Simulation summary

crystal, symmetry, functional, result
Rh2ZnGe2, P-3m1, DFT-r2SCAN, compression modulus 152 GPa
magnesium scandium nitride (Mg3ScN3), "P6_3/mmc, hexagonal", DFT-r2SCAN, shear modulus G 94 GPa; E-modulus 231 GPa
zinc tantalum oxide (Zn4Ta2O9), "P-3c1, trigonal", r2SCAN+rVV10, electron DOS mass 0.56 m0; hole DOS mass 2.57 m0; minimum CB to CB+1 separation ΔE_min around the CBM 0.26 eV; minimum directional electron effective mass 0.49 m0; largest principal value of the conduction-band effective mass tensor 0.82 m0; energy of the lowest opposite-spin conduction state above the conduction band minimum 0.00 eV
ZnTi2O4F2, C2, DFT-r2SCAN, formation energy -3.1 eV/atom